DFT results

BaNi3Ga2 (P6/mmm) by AM05 => theoretical bandgap energy 0.00 eV
silver lanthanum molybdate (LaAgMo2O8) (I-4), at a pressure of 15 GPa by HSE06 => theoretical bandgap energy 3.36 eV
Hg2SeTe (Pmn21), fixed Cd2SeTe cell by HSE06 => theoretical bandgap energy 0.00 eV
NbRu2Al (Fm-3m), ε_biax = +1% in the (001) plane by rev-vdW-DF2 => theoretical bandgap energy 0.00 eV
chalcopyrite copper gallium telluride (I-42d), uniaxially strained by -0.75% along [001] by RS-DDH => theoretical bandgap energy 1.04 eV [measured: unstrained CuGaTe2 (chalcopyrite, I-42d): band gap 1.23 eV]
AgCuMgSnTe4 (I-4) by HSE06 => theoretical bandgap energy 0.83 eV
ZnCd2 (Fm-3m) by GGA-PBEsol => theoretical bandgap energy 0.00 eV
La2TeSeH2 (P-6m2) by LDA => theoretical bandgap energy 1.62 eV
KAgTl2O2 (Cm) by GGA-PBEsol => theoretical bandgap energy 0.58 eV
LaRh2Si2N (I4/mmm) by HISS => theoretical bandgap energy 0.00 eV
CdSiCl6 (R-3) by SG4 => theoretical bandgap energy 2.38 eV
MgHg2Zn3S6 (Cm) by evGW@r²SCAN => theoretical bandgap energy 2.59 eV